Calculated properties

HSE06 gives Zn2NbMg (Fm-3m) a formation energy of 0.17 eV per atom.
vdW-DF3-opt2 predicts that Ag2TiZrSi4 (P4mm) has a formation energy of -0.32 eV per atom.
optB86b-vdW predicts that PdZnLa2O6 (R-3) (remark: doubtful: it includes the strain energy of another functional's geometry) has a formation energy of -2.42 eV per atom.
BEEF-vdW gives ZnAt2 (P-3m1) a formation energy of -0.57 eV per atom.
PBEsol predicts that Sn5C4Si3 (P3m1) has a formation energy of 0.47 eV per atom.
optPBE-vdW predicts that Sn3Ge3Se2Te4 (Cm) has a formation energy of -0.25 eV per atom.
r2SCAN predicts that Al2Ti3 (R-3m) has a formation energy of -0.37 eV per atom.
PET-OMAD-S (machine-learned potential) predicts that CGe2Si2 (Imm2) has a formation energy of 0.32 eV per atom.
r2SCAN predicts that WZr (Fd-3m) has a formation energy of 0.17 eV per atom.
HSE06 predicts that GaSc2YN4 (Pmmm) has a formation energy of -1.44 eV per atom.
PET-OMat-S (machine-learned potential) predicts that TiAgAl2 (Fm-3m) has a formation energy of -0.09 eV per atom.
PBEsol predicts that AlCaSiN3 (P2_1) has a formation energy of -1.42 eV per atom.
HSE06 gives In2Al2N3P (Pmm2) a formation energy of -0.45 eV per atom.
PBEsol gives SnZnLi2SeTe3 (Cm) a formation energy of -0.57 eV per atom.
r2SCAN predicts that Nb4Li3 (P6/mmm) has a formation energy of 0.43 eV per atom.
PET-OMAD-S (machine-learned potential) gives Ca2BaAs2 (P-3m1) a formation energy of -1.17 eV per atom.
SevenNet-0 (machine-learned potential) predicts that Ag2CuLu3O6 (C2/m) has a formation energy of -2.40 eV per atom.
PET-MAD-S 1.6 (machine-learned potential) predicts that LiKGeF6 (P312) has a formation energy of -3.00 eV per atom.
HSE06 gives Sr2LiNa3Se4 (Cm) a formation energy of -1.61 eV per atom.
HSE06 predicts that Mo5W3 (Im-3m) (remark: doubtful: it includes the strain energy of another functional's geometry) has a formation energy of 0.00 eV per atom.
r2SCAN gives Al6CuAgBa2 (R-3m) a formation energy of -0.17 eV per atom.
r²SCAN+D3(BJ)-ATM gives Au2BaSiO3Se (P1) (remark: doubtful: it includes the strain energy of another functional's geometry) a formation energy of -1.62 eV per atom.
PET-OMat-S+D3(BJ) (machine-learned potential) predicts that BiSnTe3 (R-3) has a formation energy of -0.16 eV per atom.
r2SCAN predicts that ZnV4GaC2 (P-6m2) has a formation energy of -0.54 eV per atom.